At the DFT-PBEsol level, InAl$_4$As$_3$Sb$_2$(010) surface (Cm) (film thickness 4.2 Å) shows a surface energy of 0.54 J/m2. According to EAM (force field), the (11-20) surface of Pd2CuAl3 (P-3m1) (6.4 Å film) has a surface energy of 1.17 J/m2. At the DFT-HSE06 level, La$_2$Pd$_2$In(100) surface (P4/mbm) (film thickness 11.7 Å) (remark: doubtful: it includes the strain energy of another functional's geometry) shows a surface energy of 1.16 J/m2. According to DFT-PBEsol, the (001) surface of CuPtBiS3 (P212121) (12.5 Å film) has a surface energy of 0.38 J/m2.